Computed values

1. Al₆BAs₇ (#160), (0001)-plane biaxial strain: +0.75%: DFT-r2SCAN cell volume per atom 21.9 A^3/atom
2. Sc₆AsP₂Sb₃ (#12), (010)-plane biaxial strain: -0.5%: SevenNet-l3i5 (machine-learned potential) strain energy per atom 0.403 meV per atom, average in-plane stress (σ_xx + σ_yy)/2 (tensile > 0) -0.579 GPa
3. CsRbPb₂Br₆ (#123): DFT-r2SCAN formation enthalpy -1.56 eV atom⁻¹
4. RbCuCoTe₂ (#119): WC net magnetization 0.48 μB/atom
5. BSe (#216): PET-OMat-S (machine-learned potential) (remark: doubtful: it includes the strain energy of another functional's geometry) formation enthalpy 0.89 eV atom⁻¹
6. cubic RbCdF₃: r2SCAN+rVV10 formation enthalpy -2.74 eV atom⁻¹
7. Sr2YFeO6 (Fm-3m): DFT-HSE06 calculated band gap 2.04 eV
8. HfTiGe (#129): PET-MAD-S 1.6 (machine-learned potential) formation enthalpy -0.73 eV atom⁻¹
9. PtPd₂Ni₆ (#12): PET-OMat-S (machine-learned potential) cell volume per atom 12.5 A^3/atom
10. ZnHg₄SeTe₄ (#44): DFT (LDA) formation enthalpy -0.14 eV atom⁻¹
11. AgIn₄ (#88): DFT-r2SCAN density of electronic states g(E) within roughly 0.2 eV on either side of the Fermi level 0.424 states/eV per atom
12. TaCo₂ (#227), (001)-plane biaxial strain: -1.5%: DFT-HSE06 calculated band gap 0.00 eV
13. Ba₂Zr₂N₅ (#123): DFT-PBEsol cell volume per atom 17.2 A^3/atom
14. Ti4Pt5Pd (P4/mmm): r2SCAN+SOC density of electronic states g(E) within roughly 0.2 eV on either side of the Fermi level 1.049 states/eV per atom
15. PbTl₂Se₂O₈ (#166): MS0 calculated E_g^dir 4.021 eV
16. Al₃S₂ (#166): DFT (LDA) density of electronic states g(E) within roughly 0.2 eV on either side of the Fermi level 0.366 states/eV per atom